Computed values

| Compound | Case | Theory | Remark | Result |
|---|---|---|---|---|
| gaseous CpH | name: cyclopentadiene | CCSD(T)//ωB97X-D3(BJ) | - | IP_vert 8.77 eV; IE_ad 8.54 eV |
| single gas-phase pair of neutral Mg and Ir atoms | lowest state found, φ defined by V(r) = (Z_1Z_2e²/4πε_0r)φ(r) | scalar-relativistic r2SCAN | not checked against measurements; lacks spin-orbit coupling, which matters here | screening function χ at an internuclear separation of 1.5 Å 0.00126; screening function χ at an internuclear separation of 1.6 Å 0.000821; screening function χ at an internuclear separation of 1.8 Å 0.000218; screening function χ at an internuclear separation of 2 Å -8.96e-05; screening function χ at an internuclear separation of 2.2 Å -0.000239 |
| gaseous Fe(CO)4 | - | ωB97M-V//ωB97X-D3(BJ) | - | 2S+1 (ground state) 3 |
| anatase TiO2:Mg,Ta (1 Mg and 2 Ta at Ti sites, 8-formula-unit cell) | lowest-energy ordering found, stress-free Cm structure, ideal anatase setting with a ≤ b, clamped single-domain response at 0 K | LDA | the same calculation in r2SCAN+rVV10 missed its lab check | effective dielectric constant along the b axis over a ±1 MV/cm field range 55.4; induced polarisation along the b axis at 1 MV/cm, in the stiffer sense 4.76 μC cm⁻²; stored energy density U under an electric field of 1 MV/cm in the less polarizable sense along b 2.29 J/cm³; induced polarization ΔP at E = 1 MV/cm in the more polarizable sense of b 4.87 μC cm⁻²; ESD at 1 MV/cm along b (softer bias polarity) 2.36 J/cm³ |
| clean Ru(0001) | reaction FC6H4NH2 → C6H5FN* + H* (by C-H scission), simulation cell cross-section 1.01 nm² | RPBE//r2SCAN+rVV10 | r2SCAN+rVV10 missed its lab check on barriers | activation energy E_a referenced to the adsorbed state 0.92 eV; saddle-point energy relative to the isolated reactants 0.20 eV |
| gas-phase reaction NiF2 → NiF + F | - | a collision-limit estimate on PBE0-D3(BJ) with Lindemann falloff | not checked against measurements | log10 of an upper bound on the rate constant in s⁻¹ at 300 °C, in 100 Pa of N2 -32.6 |
| a Ge vacancy near the interface of pseudomorphic Si0.75Ge0.25 on Si(001) | 3.4 Å into the Si0.75Ge0.25 from interface 1, at a site bonded to 2 Ge + 2 Si | HSE06 | one site in one model; one charge is only metastable; this method missed its lab check | E_t − E_v (+2/+1), Si0.75Ge0.25 -0.14 eV; E_c − E(+2/+1), Si0.75Ge0.25 1.05 eV; Fermi energy relative to the Si VBM at which charge states +2 and +1 are equally stable 0.12 eV; E_CBM(Si) − ε(+2/+1) 1.00 eV |
| Si(110), with one H on each top Si atom | etch step (*Si)(*SiH)2SiF + HF(g) + HF(g) → (*SiH)2SiF2 + *SiH + HF(g) (HF breaking the Si-Si back bond, with a second HF as the proton's relay), 1.25 nm² cell | transition-state theory on HSE06-D3(BJ)//r2SCAN+rVV10 with a CCSD(T) cluster correction | r2SCAN+rVV10 missed its lab check on barriers | decadic logarithm of the barrier-crossing rate constant in s⁻¹ from the adsorbed state at 25 °C -21.6; decadic logarithm of the barrier-crossing rate constant in s⁻¹ from the adsorbed state at 250 °C -6.9; decadic logarithm of the barrier-crossing rate constant in s⁻¹ from the adsorbed state at 600 °C 1.0 |